clean, distorted cubic TaN(100) surface, surface Ta atom (bonded to 5 N, and to C of the adsorbate; 0.3 Å below the adsorbate-free surface's top heavy atom; one of 2 alike) beside intact adsorbed Mo(CO)6, coverage 0.65 per nm² by r²SCAN on r²SCAN+rVV10 geometries (remark: the thin slab distorts; the surface is metastable, as it has a lower form) → Ta Bader charge (ground state) 1.90 e, Bader charge on Ta in the core-hole state, including the charge of the hole 1.41 e